At the r2SCAN level, a (201)-oriented surface of La₂Au₂Cd (P4/mbm, no. 127) shows an E_surf of 0.84 J/m².
According to AFQMC on cohesion (against r2SCAN), Ba₂Ca(BO₃)₂ (C2/m, no. 12) has a ΔE_coh (AFQMC − DFT) of -0.08 eV/atom.
According to r2SCAN, PrUN2 (R-3m) (remark: 4f moments left out) has a net magnetization of 0.00 μB/atom.
At the r2SCAN level, TiVGaC (P3̄m1, no. 164) shows a formation energy per atom of -0.71 eV/atom.